Ba2Ca3O5 (C2/m) by r2SCAN+rVV10 → net magnetization 0.00 μB/atom
SrCd2O3 (P-3m1) by DFT (r2SCAN) → net magnetization 0.00 μB/atom
CoAs (I4/mmm) by r2SCAN+rVV10 → net magnetization 0.00 μB/atom
Zr2P4O11F6 (P21/m) by r2SCAN+rVV10 → net magnetization 0.00 μB/atom